Simulation summary

r2SCAN on HSE06 geometries run on β-Ga2O3 in C2/m, Au on Ga's site, charge +1, spin 1/2, on the Ga site with 6 O at a mean 2.00 Å, about C1 symmetry, nucleus: Ga with 4 O at 1.83 to 1.85 Å, 3.42 Å from the atom with the most spin finished: e²qQ/h for ⁶⁹Ga = 12.1 MHz, local spin population from Voronoi analysis = 0.002 electrons
r2SCAN+rVV10 run on bare Si(001) slab with the (2×1) reconstruction, band of the Si-H stretch of SiH bonded to three Si (one mode per cell) at the reacting site after the step SiH3Cl(g) → SiH2Cl* + H* (at neighbouring atoms of two dimers in one row (bare Si and bare Ge)), slab model with a cell area of 2.4 nm² (remark: not checked against measurements; the product may have lower forms) finished: IR intensity per cell with the field normal to the surface = 12 km/mol
DFT-r2SCAN run on amorphous oxide of Ga and Zn in the atomic ratio 1:5, Ga atom (bonded to 4 O; 3.41 Å from the defect) at an O vacancy (charge 0; the missing O was bonded to 2 Ga and 1 Zn; nearest metals Ga at 1.5 Å, Ga at 1.5 Å, Zn at 2.1 Å, Zn at 3.0 Å and Zn at 3.4 Å) (remark: such values missed their lab check; a learned potential made the glass; the sign means little, as η is near 1) finished: C_Q(⁷¹Ga) = -20.6 MHz, EFG asymmetry parameter η = 0.93
rev-vdW-DF2 run on SiO2(101) (α-cristobalite, 4.9 single silanols/nm²), band of the symmetric C-H stretch of CH3 bonded to Si (3 modes per cell) at the reacting site before the step O-SiMe3* + ZrCp(NMe2)3 → O-Zr(C5H5)(NMe2)2* + SiMe3(NMe2) (earlier: SiMe3(NMe2) binds at O-H and loses NMe2 as HNMe2), slab model with a cell area of 1.6 nm² (remark: such values missed their lab check in r2SCAN+rVV10) finished: harmonic vibrational frequency (intensity-weighted average) = 2931 cm⁻¹
rev-vdW-DF2 run on *CH3CH2I → *CH2CH2I + *H on Ru(0001) predosed with oxygen to 9.8 atoms nm⁻², periodic surface cell of 1.02 square nanometres (remark: this method missed its lab check on clean surfaces' barriers; the barrier may be too high, as the path starts above the reactants' lowest state; the clean surface's value is doubtful) finished: ΔE_a,app (covered − clean), with gas-phase reference states = 1.33 eV
HSE06 at r2SCAN's lattice run on HfO2 in Pca21, Ti on Hf's site next to interstitial H, charge +1, C1 symmetry, local vibrational mode: the highest of 3, mainly a stretch of O-H (remark: rough, as the stretch pulls hard on its neighbours) finished: harmonic frequency ω = 3558 cm⁻¹
r2SCAN+rVV10 run on t-ZrO2:Y (P42/nmc) with 12.5% Y on the cation sublattice and 3.12% charge-compensating V_O on the O sublattice, in-plane cell vectors of the polar phase's (001) plane scaled by 0% biaxial strain, own orientation of lowest energy, one special quasi-random Zr28Y4O62 cell (remark: this method missed its lab check; a more distorted form of the stress-free polar phase is lower; the tetragonal cell is distorted, and is tetragonal only on average) finished: energy relative to the polar orthorhombic Pca2_1 film = -26.9 meV per formula unit
r2SCAN ΔSCF on HSE06 geometries run on bilayer of a-ZrO2 on top of a-Al2O3, O atom (bonded to 4 Zr at 2.18 to 2.44 Å; 4.6 Å from the defect's centre; 5.4 Å into the amorphous ZrO2 from the other interface) at an O vacancy (charge +1; spin moment 1 μB; 5.6 Å into the amorphous ZrO2 from the interface) in a stack (remark: atoms' shifts narrowly missed their lab check; one small model of the interface; the mean of any spin-split line; includes a wider rearrangement of the stack) finished: XPS binding-energy shift of O 1s from the same atom's defect-free value = 0.09 eV
DFT-r2SCAN run on O-deficient site (V_O) with added H close to the a-La2O3/a-HfO2 interface, at a depth of 0.5 Å in amorphous HfO2 from interface 1 (remark: one site in one model; a metastable level in HSE06; the glass itself may hold the carrier; the passivant doesn't stay bonded at the defect; includes a wider rearrangement of the stack; the same calculation in HSE06 missed its lab check) finished: defect level (+3/+2) above E_V of a-La2O3 = 3.29 eV, defect level (+2/+1) above E_V of a-La2O3 = 0.48 eV
DFT-PBEsol run on interstitial O at the (101) twin boundary in MnP-type NiSi, one solute atom per 1.01 nm² (remark: not checked against measurements; the fracture surfaces are metastable) finished: solute-induced change in the work of separation per solute atom in the Rice-Wang model, lowest-energy site on either fracture surface (negative = embrittling) = -1.50 eV
DFT-r2SCAN run on amorphous oxide of Ga and Zn in the atomic ratio 5:1, O atom (bonded to 2 Ga and 1 Zn; 3.22 Å from the defect) at an O vacancy (charge +2; the missing O was bonded to 2 Ga and 2 Zn; nearest metals Ga at 2.2 Å, Ga at 2.4 Å, Zn at 2.5 Å, Zn at 2.8 Å and Ga at 3.4 Å) (remark: such values missed their lab check; a learned potential made the glass) finished: ¹⁷O QCC (C_Q) = 4.79 MHz, EFG asymmetry parameter η = 0.50
DFT-r2SCAN run on amorphous oxide of In and Ga in the atomic ratio 1:5, O atom (bonded to 2 In and 1 Ga; to 1 In and 2 Ga without the defect; 3.42 Å from the defect) at an O vacancy (charge 0; the missing O was bonded to 3 Ga; nearest metals Ga at 1.5 Å, Ga at 1.5 Å, Ga at 3.4 Å, Ga at 3.7 Å and Ga at 3.7 Å) (remark: such values missed their lab check; a learned potential made the glass; includes a lasting rearrangement of the glass; the sign means little, as η is near 1) finished: ¹⁷O QCC (C_Q) = -3.73 MHz, EFG asymmetry parameter η = 0.92